Computed values

Within r2SCAN meta-GGA, Ta3W3Ge2 (R32) is found to have a density of 16.05 g/cm³, a cohesive energy of 7.05 eV/atom and a states at Fermi level of 0.32 per eV per atom.
LiMn3O2(BO3) (Pm) was studied in r2SCAN+U, where its largest atomic moment equals 3.96 μB, its magnetisation equals 0.00 T and its lead of parallel spins over the best other order equals -116 meV per magnetic atom.
ZnMoCl4 (C2/c) was studied in r2SCAN+U+rVV10, where its density equals 3.36 g/cm³ and its energy above competing phases equals 108 meV/atom.
Within r2SCAN meta-GGA, the (01-15) surface of Ta2GaC (R3m) is found to have a surface energy of 2.21 J/m2.
Within DFT (PBE), Ce3Ga2 (P42/mnm) is found to have a volume of 25.3 Å³/atom.
ZrRuSiAs (P4/nmm) was studied in r2SCAN meta-GGA, where its theoretical band gap equals 0.00 eV.
Within HSEsol, BaAg2Se2 (I4/mmm) is found to have a theoretical least direct gap of 1.58 eV, a density of 7.06 g/cm³ and an energy above competing phases of 17 meV/atom.
Within r2SCAN meta-GGA, Hg9Cd (R32) is found to have a net magnetic moment of 0.00 μB/atom.
Within r2SCAN meta-GGA, KBaF3 (R3c) is found to have a density of 3.55 g/cm³ and a cohesive energy of 4.69 eV/atom.
CoNi2B2 (C2/m) was studied in r2SCAN meta-GGA, where its formation energy equals -0.27 eV/atom.
NaMnF4 (C2/c) was studied in HSE06 hybrid DFT, where its formation energy equals -2.82 eV/atom.
BaCdSi4S10 (I-4) was studied in r2SCAN+rVV10, where its formation energy equals -0.97 eV/atom.
Within DFT (PBE), PuSnAsP (P4/nmm) is found to have a density of 8.06 g/cm³, an energy above competing phases of 115 meV/atom, a cohesive energy of 3.76 eV/atom and a states at Fermi level of 1.96 per eV per atom.
hexagonal Gd2O3 (P-3m1) was studied in HSE06 hybrid DFT, where its net magnetic moment equals 0.00 μB/atom.
Ta3ReB4 (Pmm2) was studied in DFT (PBE), where its net magnetic moment equals 0.00 μB/atom.
A15 Ta3Si was studied in r2SCAN meta-GGA, where its shear modulus equals 84 GPa and its Young's modulus equals 223 GPa.